First-principles data

DFT (r2SCAN) gives Ca₃Mg₄Rh₄ (Immm, No. 71) a ρλ along the worst axis of 29.6 ×10⁻¹⁶ Ω m².
DFT (r2SCAN) gives Al₅Ir₆Sc (Immm, No. 71) a ρλ along the worst axis of 34.3 ×10⁻¹⁶ Ω m².
DFT (r2SCAN) gives Sc2Pt2Ga3Ge (Cm) a ρλ along the worst axis of 40.9 ×10⁻¹⁶ Ω m².
DFT (r2SCAN) predicts that MoNbW₂ (Immm, No. 71) has a ρλ along the worst axis of 10.6 ×10⁻¹⁶ Ω m².